## Mn solute at the Σ17 (530)[001] symmetrical tilt GB in bcc Mo, Mo substitutional site, 3.6 Å off the boundary plane, 1 solute/0.87 nm²
DFT-r2SCAN results
remark: this method missed its lab check
segregation energy from a substitutional site in bulk Mo (negative if bound): 0.10 eV

## Rh self-diffusion along the Σ5 (001) twist grain boundary in fcc Rh
DFT-r2SCAN results
remark: this method missed its lab check; may depend on the cell's width
formation energy of the Rh self-interstitial: 1.67 eV

## pristine TiN(100), trimethoxy(propyl)silane adsorbed, 1.16 nm² slab cell, gas phase at 10 Pa
transition-state theory on optB88-vdW//r²SCAN+rVV10 results
remark: not checked against measurements; crowded by its periodic images
log10 of the equilibrium fractional coverage by the intact molecule, ignoring reactions (250 °C): 0.0

## α-cristobalite SiO2(101) with 4.9 single silanols per nm², N atom (in C6H19AlN3; bonded to H, 2 C and Al; donating an H bond to O) of reacted Al(NMe2)3 (turned into C6H19AlN3 (with H from the slab, on O)), coverage 0.61 per nm²
HSE06 ΔSCF on r²SCAN+rVV10 geometries results
remark: its lab check passed, but had no case like this; other products may be lower
core-level N 1s binding energy (from the vacuum level of the adsorbate-free surface, calibrated to one measured line): 406.45 eV